Calculated properties

According to ωB97M-V/SMD//B3LYP-D4, Si nitride Si-N bond cleavage by F⁻ (SiF3-NHSiH3 cluster, water as solvent) (plus 3 explicit H2O, etchant conc. 1 M, proceeding associatively) (remark: this method missed its lab check; ωB97M-V's Si-N barriers are far below those from measured etch rates) has an activation free energy at 25 °C (largest rise from the reactants or any earlier minimum) of 49.8 kJ mol⁻¹ and a log10(k_Eyring/s⁻¹) per bond at 25 °C with 1 mol/L etchant of 4.1.
At the r2SCAN+rVV10//rev-vdW-DF2 level, CH3CH2CH2CH3 adsorbed on the Rh(111) surface (remark: the same calculation in rev-vdW-DF2 missed its lab check; the slab's lower magnetic state isn't used) shows an adsorption energy E_ads (negative = bound) of -0.75 eV and a reaction energy of formation from gaseous CH4 and gaseous H2 of 1.46 eV.
At the r2SCAN+rVV10 level, the reaction [C6H4S]H* + RuO4 → [C6H4S]ORuO2(OH)* at a full inhibitor layer of benzenethiol (bound by PhSH → C6H5S* + ½ H2; 5.4 per nm²) on bare Cu(111) surface (surface cell area 1.48 nm²) shows a H–O distance of the forming or breaking bond in the activated complex of 1.51 Å, a C–O distance of the forming or breaking bond in the activated complex of 1.77 Å and a C–H distance of the forming or breaking bond in the activated complex of 1.17 Å.
At the rev-vdW-DF2 level, an adlayer of atomic Si on Si/Ti-terminated Ti5Si3(0001) (1.44 nm² cell) (remark: not checked against measurements; lies above a mixture of thinner and denser layers in rev-vdW-DF2; the program warned about an electronic state) shows an average formation energy per adsorbed species at 8.3 per square nanometre, relative to SiH4 and H2 in the gas phase of -0.34 eV, an average formation energy per adsorbed species at 10.4 per square nanometre, relative to SiH4 and H2 in the gas phase of -0.33 eV and an average formation energy per adsorbed species at 12.5 per square nanometre, relative to SiH4 and H2 in the gas phase of -0.32 eV.
According to HSE06 (partly with r2SCAN force constants) + T-matrix and Boltzmann transport, a vacancy on Ga's site in ZnInGaO4 (R3m) (ordered model, charge -3, no free-carrier scattering, 1e20 defects/cm³, averaged over directions) (remark: the same calculation in r2SCAN missed its lab check on dopants that give free carriers; the defect's scattering is probably a little low; the real, disordered material conducts heat much less well; a lower structure may have been missed; this charge state may not be the stable one) has a phonon thermal conductivity at room temperature with mean free paths limited to 20 nm by boundary scattering of 4.51 W/(m K), a phonon thermal conductivity at room temperature with mean free paths limited to 100 nm by boundary scattering of 7.27 W/(m K) and a phonon thermal conductivity at room temperature with mean free paths limited to 1000 nm by boundary scattering of 11.9 W/(m K).
At the r2SCAN level, substitutional C (C_Si) in the off-centre configuration in orthorhombic Pd1 Si1 (Pnma) (remark: not checked against measurements) shows a formation energy above that of the most favorable C site, at the Pd-rich extreme where the formation energy of a native defect falls to zero of 0.24 eV, a formation energy above that of the most favorable C site, at the Si-rich extreme where the formation energy of a native defect falls to zero of 3.26 eV and a formation energy relative to the most stable C site, at the midpoint of the chemical potential range of 1.75 eV.
According to harmonic transition-state theory on r2SCAN+rVV10//rev-vdW-DF2, the reaction 2 NH* → NH2* + N* on Hf/N-terminated HfN(100) (remark: the same calculation in rev-vdW-DF2 missed its lab check on barriers; the program warned about an electronic state) has a log10 of the reverse rate coefficient in s⁻¹ per surface site at 300 °C, for unit coverages of the reacting species of 10.7.
At the ωB97M-V//PBE0-D3(BJ) level, gaseous LaBr (remark: spin-contaminated; a ground state's spin is unsure) shows a ground-state spin multiplicity of 1.
According to r2SCAN on r2SCAN+rVV10 geometries, a substrate-free film with 6 layers of cations cut parallel to (001) from a theta-phase Al2O3 crystal (C2/m) (indexed on a 11.8 × 2.9 × 5.6 Å cell, 2×1 cell, with 2 × (O replaced by NH) on each face per 34 Å² cell) (remark: not checked against measurements; sensitive to the arrangement of H) has a magnitude of the vacuum potential step across the slab of 0.00 eV.
According to rev-vdW-DF2, the reaction Al(CH2CHCH2)Cl2* → AlCl2* + CH2CHCH2* on Al/Ni-terminated NiAl(110) (remark: this method missed its lab check) has a barrier height from the adsorbed reactant to the transition state of 0.35 eV and a transition-state energy relative to the gas-phase reactant of -1.56 eV.
According to CCSD(T)//ωB97X-D3(BJ), the process e⁻ + NH2Br → NHBr⁻ + H (DEA, gas phase, product anion as loosely associated fragments) (remark: not checked against measurements) has a minimum energy thermochemically required for the reaction at 0 K of 2.32 eV.
At the rev-vdW-DF2 level, Ti(N(CH3)2)Cp adsorbed on N/Ti-terminated TiN(100) (remark: this method missed its lab check) shows a ΔE_form (ref. Ti(s), CH4(g), NH3(g), H2(g)) of 4.90 eV.
According to PBEsol on r2SCAN+rVV10 geometries, an m-Hf0.5Zr0.5O2 (-111) slab in vacuum (P21/c, 6 cation layers) (Hf and Zr in alternate planes, bare, doped with 1 Ti for Hf per 44 Å² cell, dopants in the outermost cation layer) (remark: the same calculation in r2SCAN+rVV10 missed its lab check) has a titanium segregation energy E_seg (zero at mid-film, negative = more stable) of -0.245 eV per Ti.
At the r2SCAN+rVV10 level, a free-standing rutile (P42/mnm) TiO2(101) slab with 6 cation layers ((2×1) cell, 2 HCl(ads)/50 Å² on each side) (remark: not checked against measurements) shows a bulk-referenced out-of-plane strain between cation planes 1 and 2 (labeled from the surface, two-face average) of -1.6 %, a bulk-referenced out-of-plane strain between cation planes 2 and 3 (labeled from the surface, two-face average) of 1.8 % and a bulk-referenced out-of-plane strain between cation planes 3 and 4 (labeled from the surface, two-face average) of -1.4 %.
At the HSE06 level, O vacancy near the amorphous HfO2/amorphous Al2O3 interface (1.7 Å from interface 2 in a-HfO2, coordinated by 1 Al and 2 Hf) (remark: one site in one model; includes a wider rearrangement of the stack; the carrier is trapped on other atoms nearby; not converged with the cell's size; a lower structure may be missing; this method missed its lab check) shows an energy of the vertical +1 → +2 charge transition level measured from the valence band edge of amorphous HfO2 of 2.89 eV, a relaxation energy after the vertical transition from charge +1 to +2 of 1.29 eV and a mass-weighted displacement ΔQ between charge states +2 and +1 of 4.4 amu^½ Å.
At the one-shot HSE06 on r2SCAN+rVV10 orbitals and geometries level, a free-standing (001) film of 6 cation layers cut from polar orthorhombic (Pca21) HfO2 (polar axis c, at -1.5% biaxial strain, with 1 × (OH⁻ added on the positive face and H⁺ added on the negative face) per 25 Å² cell) (remark: not checked against measurements; sensitive to the arrangement of H; the k-mesh can miss a band edge) shows an electron affinity E_vac − EC (bulk EC, surface with positive bound polarization charge) of 1.38 eV and an E_vac − E_CBM(bulk) at the negative polar face of 1.71 eV.
According to PBEsol, rutile TiO2 with 1 Al for Ti and 1 F for O in 8 formula units (lowest arrangement found, (110) film clamped to the lattice of MoO2, space group P1, the ideal rutile cell's axes a ≤ b) (remark: not checked against measurements; undoped rutile TiO2 comes out much too soft; includes local shifts around the defects) has a mean polar off-centring of titanium along the a axis of 0.025 Å, a polar displacement parallel to b averaged over titanium sites of 0.029 Å and a site-averaged Ti polar displacement δc of 0.040 Å.
At the r2SCAN level, an In atom (bonded to 5 O; to 6 O without the defect; 3.60 Å from the defect) at interstitial H (charge +1; as a hydroxyl; nearest metals In at 2.4 Å, In at 2.6 Å, Ga at 2.7 Å, In at 3.1 Å and In at 3.3 Å) in amorphous 2:2:1 indium-gallium-zinc oxide (remark: not checked against measurements; a learned potential made the glass; includes a lasting rearrangement of the glass; without the cell's charged background, about 0.2 eV higher per unit of positive charge; with the core hole its sign may differ) shows an In 1s XPS binding energy shift (initial-state approximation) referenced to the mean of all In sites in the defect-free film of 0.21 eV and an In 1s binding energy shift in the initial-state approximation, relative to the same atom without the defect of 0.10 eV.
According to transition-state theory on optB88-vdW//r2SCAN+rVV10, the reaction Ru(tmm)(CO)3 → Ru(tmm)(CO)2* + CO (Ru(tmm)(CO)3 = tricarbonyl(trimethylenemethane)ruthenium) at a full inhibitor layer of acetic acid (bound by AcOH + OH* → C2H3O2* + H2O; 3.4 per nm²) on amorphous WO3 with 4.1 OH per nm² (a model of tungsten's native oxide) (1.46 nm² cell, gas at 10 Pa) (remark: not checked against measurements; one patch of a glass that a learned potential made; with estimated vibrations) has an Arrhenius activation energy for desorption of the gaseous product at 250 °C of 0.37 eV and a log10 of the desorption rate constant of the gaseous product in s⁻¹ at 250 °C of 10.5.
According to r2SCAN+rVV10, w-Al0.75Sc0.25N with 6.25% Si and 2.08% compensating vacancies on the cation sublattice ((0001) film, +1% epitaxial strain, one Al32Sc12Si3N48 SQS supercell) (remark: not checked against measurements) has an a lattice parameter of 3.244 Å and a unit-cell edge c of 4.942 Å.
According to r2SCAN+rVV10, triethylaluminium adsorbed on a full inhibitor layer of (dimethylamino)trimethylsilane (bound by SiMe3(NMe2) → SiC5H14N* + ½ H2; 1.9 per nm²), less one molecule per cell, on bare Ru(0001) surface (surface cell area 1.57 nm²) (remark: not checked against measurements) has an energy of molecular adsorption, with negative values meaning bound of -2.51 eV.
At the ωB97M-V//ωB97X-D3(BJ) level, the gas-phase reaction Ru(tmm)(CO)2 + Si(OH)(NH2)3 → RuH(OSi(NH2)3)(tmm)(CO)2 (second reactant: a molecular model of a silanol on nitride; surface modeled: silicon nitride; tmm: trimethylenemethane) (remark: not checked against measurements; the saddle lies below the product) shows an enthalpy of the singlet transition state relative to the separated reactants at 298 K of 85.9 kJ mol⁻¹.
According to PBEsol, tetragonal (P42/nmc) ZrO2 with Y on 3.12% of the cation sites and F on 1.56% of the anion sites (stress-free, one quasi-random Zr31YO63F cell) (remark: the same calculation in r2SCAN+rVV10 missed its lab check) has an average clamped static dielectric constant of 51.7, a lowest principal static dielectric constant at constant strain of 19.8, a middle principal static relative permittivity at fixed strain of 65.2 and a highest principal component of the static clamped-strain permittivity of 70.1.
At the LAK on r2SCAN geometries level, an O atom (bonded to 1 Ga and 2 Zn; to 1 In, 1 Ga and 2 Zn without the defect; 3.55 Å from the defect) at interstitial H (charge -1; as a hydroxyl; nearest metals Zn at 2.4 Å, Ga at 2.6 Å, Ga at 2.7 Å, Zn at 3.0 Å and Ga at 3.0 Å) in amorphous 1:1:2 indium-gallium-zinc oxide (remark: such values missed their lab check; a learned potential made the glass; metals trap two of the electrons, and in HSE06 such forms are almost never as stable as charge +1) shows a ¹⁷O QCC (C_Q) of 3.31 MHz.
According to r2SCAN with HSE06 band edges, Sb incorporated on the Ge sublattice (Sb_Ge) in quartz-type GeO2 (remark: such peaks were too low in GaN; this method missed its lab check on levels) has an emission peak energy for radiative hole capture in charge state -1 of 1.72 eV.
According to HSE06, an In atom (bonded to 5 O at 2.02 to 2.26 Å; 0.7 Å into the amorphous SiO2 from the interface) in a stack of amorphous SiO2 on amorphous InGaZnO4 (remark: one small model of the interface) has a q_IAO(In) in the ground state of 1.28 e.
According to LAK on r2SCAN+rVV10 geometries, 2H-MoSe2:Nb (P63/mmc, [Nb] = 3.2×10²⁰ cm⁻³, 2% of Mo sites) (non-SOC calculation, bulk layered phase, ordered array of charge-neutral dopants, undoped lattice constants from r2SCAN+rVV10) (remark: not checked against measurements) has a Fermi level position below the VBM in a rigid-band model of the undoped host with the same number of holes of 0.182 eV and a density of states at the Fermi energy for a rigid-band model of the pristine host with equal hole density of 2.7e+21 per eV per cm³.
According to transition-state theory on HSE06-D3(BJ)//r2SCAN+rVV10, MoO2Cl2 adsorbed on a full inhibitor layer of bis(dimethylamino)dimethylsilane (bound by SiMe2(NMe2)2 + H* → SiC4H12N* + C2H7N; 2.1 per nm²) on amorphous SiO2 with 4.1×10¹⁴ OH/cm² (surface cell area 1.45 nm²) (remark: not checked against measurements; one patch of a glass that a learned potential made; the slab has a lower form; with estimated vibrations) has an Arrhenius activation energy of molecular desorption at 400 °C of 0.79 eV, a decadic logarithm of the molecular desorption rate constant in s⁻¹ at 250 °C of 9.9, a decadic logarithm of the molecular desorption rate constant in s⁻¹ at 400 °C of 11.6 and a decadic logarithm of the molecular desorption rate constant in s⁻¹ at 550 °C of 12.7.
At the HSE06-D3(BJ)//r2SCAN+rVV10 level, the etch step (*Si)2(*SiH)SiF + HF(g) + H2O(g) → (*Si)2SiF2 + *SiH2 + H2O(g) (HF breaking the Si-Si dimer bond, with H2O as the proton's relay; biaxially strained by -2%) on H-Si(100) surface (2×1, 1 H on each dimer atom) (cell area 1.14 nm²) (remark: its k-points omit Γ, so the gap may be too wide) shows a lowest unoccupied energy level of the slab relative to vacuum after the reaction step and removal of any gaseous product of -3.44 eV.
At the r2SCAN+rVV10 level, Ca-substituted m-phase HfO2 (P21/c) with a Ca cation fraction of 6.25% and a compensating O-vacancy fraction of 3.12% (film constrained in plane to the (001) net of the polar phase, biaxially strained by -2%, own lowest-energy orientation, alloy modeled by one Hf30Ca2O62 SQS) shows a Q_Bader(Ca), mean of 1.56 e, a Q_Bader(Hf), mean of 2.71 e and a Q_Bader(O), mean of -1.36 e.
According to r2SCAN, an In atom (neighbours O at 2.03, 2.17, 2.17, 2.22, 2.24 and 2.39 Å; nearest metal Zn at 2.89 Å) in amorphous In-Ga-Zn oxide (In:Ga:Zn = 2:1:3) (defect-free, quenched sample 2) (remark: not checked against measurements; a learned potential made the glass) has an In 1s XPS binding energy shift (initial-state approximation) referenced to the mean of all In sites in the defect-free film of 0.27 eV.
At the RPBE level, the Mo monomer on a monolayer of Nb strained pseudomorphically to Ta(110) (remark: the same calculation in r2SCAN+rVV10 missed its lab check on metal adatoms; the added element's arrangement is assumed) shows an energy of adsorption from the free atom (negative for stable adsorption) of -4.244 eV.